Computed values

With HSE06 + SOC, we obtain for the Si$_{0.84375}$Ge$_{0.15625}$/Ge heterojunction on a (001) Si$_{0.5}$Ge$_{0.5}$ substrate an electron barrier from the first layer into the second of 0.546 eV, a hole barrier from the first layer into the second of -0.714 eV, a theoretical first layer's gap of 0.849 eV and a theoretical second layer's gap of 0.681 eV. Calculations on the CaF$_{2}$(111)/Cu$_{3}$Au(111) interface with r2SCAN+rVV10 with HSE06 band edges yield an electron barrier of 4.29 eV. Calculations on Al$_{3}$Ga/a-HfSiO$_{4}$ with r²SCAN (remark: a learned potential made the glass) yield a work function of the parted electrode of 4.185 eV and a unrelaxed work of separation of 1.157 J/m². With r2SCAN with HSE06's opening, we obtain for amorphous SiO2/largely crystalline HfO2 with an oxide layer of 50% Ca and 50% V (remark: a learned potential made the glass) a theoretical slab gap of 3.163 eV. Calculations on amorphous Si1O1.71N0.19 on monolayer WS2 with r2SCAN with hybrid band edges (remark: a learned potential made the glass; this method failed its lab check) yield an electron barrier of 2.929 eV and a hole barrier of 3.527 eV. With r2SCAN with HSE06 band edges, we obtain for epitaxial Pr2O3 on Si(111) (remark: this method failed its lab check; 4f levels left out) a hole barrier of 1.72 eV and a photoemission threshold of 3.58 eV. With r2SCAN+rVV10, we obtain for rhombohedral MoS$_{2}$(0001) on a P(010) substrate a work of separation of 0.35 J/m², a shortest distance across of 3.39 Å and an interface dipole of 0.12 eV. With r2SCAN with HSE06 band edges, we obtain for Nb$_{3}$Au/F-terminated diamond(100) (remark: this method failed its lab check) an electron barrier of 0.55 eV and a hole barrier of 4.74 eV. With r2SCAN+rVV10, we obtain for CdSnP$_{2}$(100) with a MgGeAs$_{2}$(001) overlayer, fit 3 (remark: not checked against measurements) a valence offset (film less substrate) of 0.18 eV and a conduction offset (film less substrate) of 0.56 eV. With r2SCAN+rVV10, we obtain for Pm-3m Ca3SnO(100) on P42/mnm NiF2(100) a work of separation of 1.28 J/m², a shortest distance across of 2.14 Å and an interface dipole of -3.22 eV. Calculations on the Zn$_{0.9375}$Mg$_{0.0625}$S$_{0.0625}$Se$_{0.9375}$/Zn$_{0.5625}$Cd$_{0.4375}$S$_{0.875}$Te$_{0.125}$ heterojunction on a (110) GaAs substrate with HSE06 + SOC yield an electron barrier from the first layer into the second of -0.291 eV, a hole barrier from the first layer into the second of -0.049 eV, a theoretical first layer's gap of 2.398 eV and a theoretical second layer's gap of 2.058 eV. Calculations on P21/m Ir4Si5(100) on R-3m RbSmO2(0001) with r2SCAN+rVV10 with HSE06 band edges (remark: this method failed a lab check: a barrier's change between two metals on one substrate; 4f levels left out) yield an electron barrier of 4.19 eV and a hole barrier of 0.69 eV. With r2SCAN+rVV10 with HSE06 band edges, we obtain for MgGeP$_{2}$(110) with a RbErS$_{2}$(10-11) overlayer (remark: 4f levels left out) a valence offset (film less substrate) of -0.79 eV and a conduction offset (film less substrate) of 0.29 eV. With r²SCAN, we obtain for Ti$_{3}$Sb/4H-SiC(000-1) an interface energy of 0.93 J/m². With HSE06 + SOC, we obtain for the GaSb/In$_{0.4375}$Al$_{0.5625}$Sb heterojunction on a (001) GaSb substrate an electron barrier from the first layer into the second of 0.423 eV, a hole barrier from the first layer into the second of 0.126 eV, a theoretical first layer's gap of 0.589 eV and a theoretical second layer's gap of 1.138 eV. Calculations on O interstitial at the C49-TiSi$_{2}$(021)/Si(110) interface (1.19×10¹⁴ per cm²) with HSE06 (remark: another sort of site lies lower; an idealized interface; the same calculation in r2SCAN failed its lab check) yield an electron barrier of 0.52 eV and a hole barrier of 0.63 eV. With r2SCAN+rVV10, we obtain for Pmmn Ag3Sn(001) on Fm-3m ZrN(100) a work of separation of 1.53 J/m², a shortest distance across of 2.82 Å and a contact potential of 2.26 eV. With r2SCAN+rVV10 with HSE06 band edges, we obtain for hexagonal ZnS(10-10) [4H polytype] contacted by LaCu$_{2}$(10-10) (remark: this method failed a lab check: a barrier's change between two metals on one substrate) an electron barrier of 1.14 eV and a hole barrier of 2.30 eV. With r2SCAN+rVV10, we obtain for fcc Co(100) on a SnO(001) substrate (remark: this method failed a lab check: work of separation) a work of separation of 1.38 J/m². Calculations on BeTl/a-HfO$_{2}$ with r²SCAN (remark: a learned potential made the glass) yield a work function of the parted electrode of 4.009 eV and a unrelaxed work of separation of 2.024 J/m². With r2SCAN+rVV10 with HSE06 band edges, we obtain for GeS(100) with a WS$_{2}$(0001) overlayer a valence offset (film less substrate) of -0.30 eV and a conduction offset (film less substrate) of -0.48 eV. With HSE06 + SOC, we obtain for In0.5Al0.5As/InAs0.1875P0.8125 on InP(001) an electron barrier from the first layer into the second of -0.318 eV, a hole barrier from the first layer into the second of 0.056 eV, a theoretical first layer's gap of 1.429 eV and a theoretical second layer's gap of 1.166 eV. Calculations on Ni$_{3}$Sn$_{4}$(20-1) on a LuNbO$_{4}$(010) substrate with r2SCAN+rVV10 yield a shortest distance across of 1.98 Å and an interface dipole of 0.44 eV. Calculations on Co$_{2}$MnSn(110) on a LaYO$_{3}$(100) substrate with r2SCAN+rVV10 yield a shortest distance across of 1.95 Å and an interface dipole of 1.38 eV. Calculations on a-Tm$_{0.9}$La$_{0.1}$O$_{1.5}$/Ga$_{2}$AsSb with dielectric-dependent PBE0 (remark: a learned potential made the glass; this method failed its lab check; 4f levels left out) yield a theoretical insulator gap of 5.623 eV. With r2SCAN+rVV10 with HSE06 band edges, we obtain for Pnma GdScO3(001) on Fd-3m MgAl2O4(110) (remark: 4f levels left out) a valence offset (film less substrate) of 0.50 eV and a conduction offset (film less substrate) of -0.49 eV. With r2SCAN+rVV10, we obtain for TiSi(110) on a Ga$_{4}$GeO$_{8}$(001) substrate (remark: this method failed a lab check: work of separation) a work of separation of 1.90 J/m². With r2SCAN+rVV10 with HSE06 band edges, we obtain for I-42m Cu2ZnGeSe4(001) on I4/mcm AgAuF4(100) a valence offset (film less substrate) of 1.34 eV and a conduction offset (film less substrate) of -0.17 eV. With r2SCAN+rVV10, we obtain for Fd-3m YNi2(111) on R-3 Zn2SiO4(21-31) (remark: this method failed a lab check: work of separation) a work of separation of 3.35 J/m². With r2SCAN with HSE06 band edges, we obtain for Hf2Ga3 on Si(001) (remark: this method failed its lab check) an electron barrier of 0.32 eV and a hole barrier of 0.80 eV. With r2SCAN+rVV10, we obtain for HfMo$_{2}$(100) on a Cu$_{2}$HgGeS$_{4}$(001) substrate (remark: this method failed a lab check: work of separation) a work of separation of 3.91 J/m². Calculations on hexagonal C(0001) on a monoclinic HfO$_{2}$(10-1) substrate with r2SCAN+rVV10 (remark: this method failed a lab check: work of separation) yield a work of separation of 0.31 J/m².